DFT (PBEsol) gives CaMg2VO4 [Cmmm] (remark: not the ground state) an alloy formation enthalpy from the Cmmm parent compounds Mg3VO4 and Ca3VO4 of 45.84 meV atom⁻¹, a polycrystalline Poisson's ratio ν (Hill average) of 0.226, a longitudinal wave velocity of the polycrystalline aggregate of 8.264 km s⁻¹, a transverse sound velocity vt of the polycrystalline aggregate of 4.915 km s⁻¹ and a Debye temperature derived from elastic moduli of 740.5 K.